First-principles data

rVV10 gives a neutral S vacancy in HfPt4S2Se8 in P-3m1 (45-atom cell) a DOS near E_F (about ±0.4 eV) of 0.262 states/eV per atom.

DFT-PBEsol gives Cd2Zn3S3Se2 in Immm a DOS near E_F (about ±0.4 eV) of 0.222 states/eV per atom.

DFT-r2SCAN gives a Cl substitutional on N (Cl_N) in SnTi4SiN2 in P-6m2 (1 in 8) a DOS near E_F (about ±0.4 eV) of 0.621 states/eV per atom.

MS-PBEl gives a B substitutional on C (B_C) (4-fold site) in Al2Zr2Si2C5 in R-3m (1 in 15) a DOS near E_F (about ±0.4 eV) of 0.113 states/eV per atom.

HSE12s predicts that a neutral Zr vacancy (site 1 of 2) in Zr2MoN3 in C2/m (36-atom cell) has a DOS near E_F (about ±0.4 eV) of 0.279 states/eV per atom.

DFT-r2SCAN predicts that Pt3Bi4Te2 in P31m has a DOS near E_F (about ±0.4 eV) of 0.432 states/eV per atom.

r2SCAN+SOC gives an Au substitutional on Ag (Au_Ag) in Al3Cu4Ag in Pmma (1 in 4) a DOS near E_F (about ±0.4 eV) of 0.222 states/eV per atom.

DFT (LDA) gives an As substitutional on Al (As_Al) in aluminum diboride in P6/mmm (1 in 18) a DOS near E_F (about ±0.4 eV) of 0.117 states/eV per atom.

rVV10 gives a Sb substitutional on Se (Sb_Se) (site 2 of 3) in Nb2PdSe6 in C2/m (1 in 30) a DOS near E_F (about ±0.4 eV) of 0.294 states/eV per atom.

DFT-HSE06 predicts that a neutral Bi interstitial in Ca2BiAs in P4/mmm (32-atom cell) has a DOS near E_F (about ±0.4 eV) of 0.387 states/eV per atom.

DFT-PBEsol gives a neutral Co vacancy (V_Co) (next to 12 Co) in Co7Mn in Fm-3m (32-atom cell) a DOS near E_F (about ±0.4 eV) of 1.451 states/eV per atom, a degree of spin polarisation around E_F of -19.81 %, a total magnetization of the cell of 47.12 μ_B and a max. atomic spin moment m_s of 2.152 μ_B.

DFT (LDA) predicts that a neutral Ge vacancy (V_Ge) (site 7 of 9) in Sn5Ge9Si2 in Cm (48-atom cell) has a DOS near E_F (about ±0.4 eV) of 0.177 states/eV per atom.